Simulation summary

TlPd6Mg (I4mm, tetragonal) by r2SCAN meta-GGA → lowest optical vibration at Γ 84 cm⁻¹, highest vibration at Γ, without the longitudinal shift 256 cm⁻¹
post-perovskite iron sesquioxide by r2SCAN+U → lowest optical vibration at Γ 82 cm⁻¹
Cd2La (P6/mmm, hexagonal) by r2SCAN meta-GGA → lowest optical vibration at Γ 74 cm⁻¹, highest vibration at Γ, without the longitudinal shift 134 cm⁻¹
Gd3YO6 (Ia-3) by r2SCAN meta-GGA → lowest optical vibration at Γ 95 cm⁻¹
SnCo (P6/mmm, hexagonal) by DFT (PBEsol) → lowest optical vibration at Γ 82 cm⁻¹, highest vibration at Γ, without the longitudinal shift 273 cm⁻¹, root-mean-square frequency of the vibrations 172.3 cm⁻¹
MnSrSeO6 (P312, trigonal) by r2SCAN+U → lowest optical vibration at Γ 129 cm⁻¹
ordered Mg0.75Cd0.25Te (P-43m, cubic) by r2SCAN+rVV10 → lowest optical vibration at Γ 44 cm⁻¹, highest vibration at Γ, with the longitudinal shift 287 cm⁻¹, mean frequency of the polar vibrations 140 cm⁻¹
alpha-trimanganese tetroxide by r2SCAN meta-GGA → lowest optical vibration at Γ 120 cm⁻¹
cryolite-type TiNa3F6 by r2SCAN+U → lowest optical vibration at Γ 51 cm⁻¹
V3NbO8 (Cm, monoclinic) by r2SCAN+U → lowest optical vibration at Γ 123 cm⁻¹
HfMnSr2O6 (I4/m, tetragonal) by r2SCAN meta-GGA → lowest optical vibration at Γ 32 cm⁻¹
gadolinium indate (GdInO3) (P6_3cm, hexagonal) by r2SCAN meta-GGA → lowest optical vibration at Γ 64 cm⁻¹